DFT results

## SnHfO4 (P21/m, no. 11)
DFT-PBEsol results
separation of the closest pair of atoms: 2.015 angstrom

## HfGeSi4N8 (Pm, no. 6)
MS2 results
remark: doubtful
harmonic mean of the directional hole effective masses: 1.345 m0

## AlIn2N3 (P3m1, no. 156), F(i)^{0}, 36-atom host supercell
PBE+D3 results
remark: doubtful
M_tot per cell: 0.000 Bohr magnetons
maximum site-projected spin moment: 0.000 Bohr magnetons

## Bi2Te2Se (R-3m), sheet, 1 layer
r2SCAN+D3(BJ) results
electron affinity χ: 4.38 eV

## Ni2CoSi6 (Immm, no. 71)
DFT-PBEsol results
mean density of states in a window of roughly ±0.2 eV centred on EF: 0.142 states/eV per atom

## Si3CGe2 (P3m1, no. 156), ε_biaxial = +2.25%, strain plane (0001) in the ordered-cell basis
GFN1-xTB (tight binding) results
mean density of states in a window of roughly ±0.4 eV centred on EF: 0.124 states/eV per atom

## NaLi3C2O6 (C2/m)
DFT-PBE results
remark: doubtful
harmonic mean of the directional hole effective masses: 2.737 m0

## GaZrHf (Ima2, no. 46)
DFT-PBEsol results
mean atomic volume: 19.4 Å³ per atom

## Ge (germanium) (I41/amd, no. 141), V(Ge)^{0}, +0.5% biaxial (001) strain, 32-atom supercell, elemental reference states
Tersoff (force field) results
E_form: 3.56 eV
measured: Ge (Fd-3m): vacancy formation energy 2 eV (from quenched-in acceptor attributed to vacancy, quenching)

## BiNaSO (I41md, no. 109)
MACE-MPA-0 (machine-learned potential) results
maximum phonon frequency at Γ (simulation cell): 376.3 cm⁻¹

## HfTiO4 (C2/m), (100) surface, 10.0 Å film
DFT-PBEsol results
electron affinity χ: 4.01 eV

## InTe (indium monotelluride) (P63/mmc, no. 194), (10-10) face, d_slab = 15.0 Å
DFT (LDA) results
remark: doubtful
mean density of states in a window of roughly ±0.2 eV centred on EF: 0.357 states/eV per atom